Calculated properties

Within r2SCAN, trigonal TiV2N3 (space group P-3m1) is found to have a ΔEf of -1.49 eV per atom.
rhombohedral Ba3LaGaIr2O12 (space group R3m) was studied in r2SCAN, where its ΔEf equals -2.13 eV per atom.
Within r2SCAN, rhombohedral Li2Sc3AsS4 (space group R-3m) is found to have a ΔEf of -1.93 eV per atom.
cubic KNa2P (space group Fm-3m) was studied in LAK, where its ΔEf equals -0.41 eV per atom.
Within r2SCAN, cubic Zn3BN3 (space group I-43m) is found to have a ΔEf of -0.19 eV per atom.
Within r2SCAN, triclinic BaCaPd2O5 (space group P-1) is found to have a ΔEf of -1.69 eV per atom.
Within r2SCAN+rVV10, monoclinic P2Te3 (space group P2/m) (spin polarization neglected) is found to have a ΔEf of 0.08 eV per atom.
Within r2SCAN, monoclinic Nb6Si (space group C2/m) is found to have a ΔEf of -0.22 eV per atom.
Within r2SCAN+U, tetragonal PtTiF4 (space group P4/nmm) is found to have a ΔEf of -2.63 eV per atom.
NiFeCrS4 (space group Imma) was studied in r2SCAN, where its ΔEf equals -0.75 eV per atom.
Within r2SCAN+rVV10, cubic AgBiTe2 (space group Fd-3m) (spin polarization neglected) is found to have a ΔEf of -0.18 eV per atom.
Within PBEsol, tetragonal MnNbN (space group P4/nmm) is found to have a ΔEf of -0.79 eV per atom.
orthorhombic Mg2WSe5 (space group Pca21) was studied in r2SCAN+rVV10, where its ΔEf equals -0.87 eV per atom.
tetragonal Ba2OTe (space group P4/nmm) was studied in r2SCAN+rVV10, where its ΔEf equals -2.52 eV per atom.
Within r2SCAN, triclinic Y2IrO5 (space group P-1) is found to have a ΔEf of -2.67 eV per atom.
orthorhombic Mn5PtAs2 (space group Amm2) was studied in r2SCAN+rVV10, where its ΔEf equals -0.43 eV per atom.
Mn3O2Te (space group Ibam) was studied in r2SCAN, where its ΔEf equals -1.36 eV per atom.
Within r2SCAN, Ti2Nb7WTe4Se12 (space group P-6m2) is found to have a ΔEf of -0.94 eV per atom.
Within r2SCAN, tetragonal CuF2 (space group I41/amd) is found to have a ΔEf of -1.78 eV per atom. As measured, CuF2 (P21/c) has a formation enthalpy of -126.9 kcal/mol, or -1.834 eV/atom (298 K).
Within HSE06, rhombohedral Ni3CoO4 (space group R-3m) is found to have a ΔEf of -1.47 eV per atom.
Within r2SCAN, cubic RbSrLuTeO6 (space group F-43m) is found to have a ΔEf of -2.48 eV per atom.
Within r2SCAN, monoclinic La5Ni2As (space group P21/m) (spin polarization neglected) is found to have a ΔEf of -0.56 eV per atom.
tetragonal LaW2N3 (space group P4/mmm) was studied in r2SCAN, where its ΔEf equals -1.00 eV per atom.
CuCoVO4 (space group R3) was studied in r2SCAN+U+rVV10, where its ΔEf equals -1.64 eV per atom.